Pb/NiSi(010) (single adatom, clean surface, Pnma setting with b shortest) by r2SCAN+rVV10 (remark: this method missed its lab check on barriers; the thin slab distorts; the surface is metastable, as it has a lower form) → Ed (hopping, easiest direction) 0.573 eV
single Co adatom on monolayer h-BN under 1.5% of biaxial tension by GGA-PBEsol (remark: the same calculation in r2SCAN+rVV10 missed its lab check on barriers; a closer site of lower spin may have been missed) → Ed (hopping, easiest direction) 0.281 eV
single Pt atom adsorbed on Ir(111) at a biaxial strain of −3% by RPBE (remark: not checked against measurements) → Ed (hopping, easiest direction) 0.247 eV
single Rh atom adsorbed on monolayer 1T-PtSe2 by HSE06//r2SCAN+rVV10 (remark: the same calculation in r2SCAN+rVV10 missed its lab check on barriers) → Ed (hopping, easiest direction) 0.397 eV
isolated W atom adsorbed on Rh(111) covered by two pseudomorphic Ru overlayers by RPBE (remark: not checked against measurements; the added element's arrangement is assumed) → Ed (hopping, easiest direction) 0.602 eV
Ge adatom on Pt(100) by r2SCAN+rVV10 (remark: this method missed its lab check on barriers) → Ed (hopping, easiest direction) 1.042 eV
Ir adatom on Au(111) by RPBE (remark: the same calculation in r2SCAN+rVV10 missed its lab check on barriers; functionals disagree on its spin) → Ed (hopping, easiest direction) 0.118 eV, Ea (exchange mechanism, adatom with surface atom) 0.422 eV
single Y atom adsorbed on clean MgO(100) by HSE06//r2SCAN+rVV10 (remark: the same calculation in r2SCAN+rVV10 missed its lab check on barriers) → Ed (hopping, easiest direction) 0.753 eV
Ga adatom on Zn(0001) by r2SCAN+rVV10 (remark: this method missed its lab check on barriers) → Ed (hopping, easiest direction) 0.020 eV
Zn adatom on Cu(111) by GGA-PBEsol (remark: the same calculation in r2SCAN+rVV10 missed its lab check on barriers) → Ed (hopping, easiest direction) 0.055 eV
a single Ge adatom on bare TaC(100) by rev-vdW-DF2 (remark: the same calculation in r2SCAN+rVV10 missed its lab check on barriers) → Ed (hopping, easiest direction) 0.529 eV
Ta adatom on W(100) by GGA-PBEsol (remark: the same calculation in r2SCAN+rVV10 missed its lab check on barriers) → Ed (hopping, easiest direction) 1.782 eV, hopping diffusion barrier along the second easiest direction 1.799 eV, Ea (exchange mechanism, adatom with surface atom) 1.974 eV
single Cu adatom on single-layer WSe2 with its in-plane lattice constant expanded by 1.5% in both directions by GGA-PBEsol (remark: the same calculation in r2SCAN+rVV10 missed its lab check on barriers) → Ed (hopping, easiest direction) 0.289 eV
Os adatom on Ni(100) by r2SCAN+rVV10 (remark: this method missed its lab check on barriers) → Ed (hopping, easiest direction) 1.095 eV, Ea (exchange mechanism, adatom with surface atom) 1.028 eV